Simulation summary

compound, symmetry, case, functional, electronic DOS in a window of about ±0.2 eV centered on the Fermi energy [states/eV per atom]
Y2TeS, R3m, "(11-20) surface, 5.9 Å film", MS-PBEl, 0.584
Cu2ZrTe3, C2/m, "(001) surface, 21.4 Å film", LDA, 0.091